compound, space group, theory, calculated E_onset − E_g [eV], optical absorption edge at 10 μm⁻¹ (direct transitions only) [eV], direct-transition absorption coefficient α(589 nm) [per μm], photovoltaic efficiency limit of a 0.5 μm film from direct optical transitions [%]
K₃TaTe₃S, R3m, r²SCAN+rVV10 shifted to the HSE06 gap, 0.02, 2.49, 2.7, 22.2